Calculated properties

Formula	Space group	System	Functional	Remark	Energy of substitution [eV]
ScInAl<sub>2</sub>N<sub>4</sub> (scandium indium aluminum nitride)	P3m1	O<sub>N</sub> (site 1 of 8), 1/32 substitution	r2SCAN+D3(BJ)	doubtful	-2.1
B2 ScCo	-	Hf<sub>Sc</sub>, 1/16 substitution	AM05	doubtful: it includes the strain energy of another functional's geometry	-0.3
V<sub>7</sub>Pt intermetallic	Im-3m	Cu<sub>Pt</sub>, 1/4 substitution	BEEF-vdW	doubtful: it includes the strain energy of another functional's geometry	2.1
double perovskite Ba2YSbO6	Fm-3m	Ti substituting for Y, 1 in 4	GAM	doubtful: it includes the strain energy of another functional's geometry	3.0
Mg<sub>2</sub>SeI<sub>2</sub>	-	Sb<sub>Se</sub> in a sheet, 1/7 substitution	MACE-MPA-0 (machine-learned potential)	-	2.3
Rh<sub>3</sub>Co intermetallic	P6<sub>3</sub>/mmc	Pt<sub>Rh</sub>, 1/18 substitution	HSE	doubtful: it includes the strain energy of another functional's geometry	-1.2
Nb3Se4	P63/m	Co substituting for Nb, 1 in 12	SOGGA	doubtful: it includes the strain energy of another functional's geometry	2.0
La<sub>6</sub>P<sub>5</sub>S	C2/m	Y<sub>La</sub> (site 2 of 2), 1/18 substitution	HSE	-	0.1
Pt<sub>5</sub>AgSi (platinum silver silicide)	P4/mmm	As<sub>Si</sub>, 1/4 substitution	r²SCAN	-	1.5
AcCd<sub>2</sub>BiO<sub>6</sub> (actinium cadmium bismuth oxide)	R3	Ga<sub>Cd</sub> (site 2 of 2), 1/6 substitution	PET-OMat-S+D3(BJ) (machine-learned potential)	-	-1.8
Ba5InAl5	P-6m2	Cd substituting for Al (4-fold site), 1 in 15	r²SCAN	doubtful: the cells may differ in a second way, such as a distortion that only some of them made, so their differences needn't come from the stated change	0.1
MgZn<sub>3</sub>STe<sub>3</sub>	Amm2	Br<sub>S</sub>, 1/4 substitution	r²SCAN	-	0.8
GeAs<sub>2</sub>Te<sub>4</sub>	R-3m	Ir<sub>Ge</sub>, 1/4 substitution	LDA	doubtful: it includes the strain energy of another functional's geometry	1.0
SrMg<sub>2</sub>Ag<sub>9</sub> intermetallic	C2/m	In<sub>Ag</sub> (site 1 of 3), 1/27 substitution	r²SCAN	doubtful	-0.2
Ti3Al	P63/mmc	Ag substituting for Al, 1 in 6	r²SCAN	-	1.8
In5GaP3As3	Pmm2	N substituting for P (site 3 of 3), 1 in 6	r²SCAN	-	1.4
Sc8C3NS3	R-3m	Hf substituting for Sc (6-fold site), 1 in 16	GGA-PBEsol	-	-0.2
CdAl<sub>4</sub>As<sub>4</sub>S	R3m	Ge<sub>Al</sub> (site 3 of 4), 1/16 substitution	HSE	doubtful: it includes the strain energy of another functional's geometry	2.0
W<sub>3</sub>Mo<sub>3</sub>Al<sub>2</sub> intermetallic	Pmm2	Mn<sub>W</sub> (site 1 of 2), 1/12 substitution	HSE	-	2.5
Cd<sub>3</sub>HgZn<sub>2</sub>Te<sub>6</sub> (cadmium mercury zinc telluride)	Pm	Sb<sub>Te</sub> (next to 1 Cd and 3 Zn), 1/12 substitution	r²SCAN	-	1.6
TiCo intermetallic	Pm-3m	Li<sub>Co</sub>, 1/16 substitution	GGA-PBEsol	-	1.4
WZn<sub>6</sub> intermetallic	Fm-3m	Mg<sub>Zn</sub>, 1/24 substitution	HSE	-	0.3
HfPtSi (hafnium platinum silicide)	Pnma	Sc<sub>Hf</sub>, 1/8 substitution	GGA-PBEsol	-	-0.1
Ag<sub>3</sub>NO<sub>3</sub>Se	R3c	P<sub>N</sub>, 1/4 substitution	LDA	doubtful: it includes the strain energy of another functional's geometry	-0.8
Y<sub>2</sub>NbIr<sub>3</sub> intermetallic	P6<sub>3</sub>/mmc	Ta<sub>Nb</sub>, 1/6 substitution	r²SCAN	-	-0.2
HgCr2Se4	I41/amd	Au substituting for Hg, 1 in 4	PET-OMat-S (machine-learned potential)	-	0.4
potassium niobium oxide	Amm2	Ga<sub>Nb</sub>, 1/6 substitution	HSE	doubtful: it includes the strain energy of another functional's geometry	9.0
B2 VRu	-	Sc<sub>V</sub>, 1/16 substitution	r²SCAN	-	-0.9
CaNi4AsP2	P4/mmm	Sb substituting for P, 1 in 8	r²SCAN	-	1.2
GeSi<sub>7</sub>	P2/c	C<sub>Ge</sub>, 1/4 substitution	MACE-MPA-0 (machine-learned potential)	-	1.4
L10 titanium monoaluminide	-	In<sub>Al</sub>, 1/16 substitution	SevenNet-0 (machine-learned potential)	-	0.6
V<sub>5</sub>S<sub>4</sub> (vanadium sulfide)	I4/m	Ag<sub>V</sub> (12-fold site), 1/15 substitution	GGA-PBEsol	-	3.1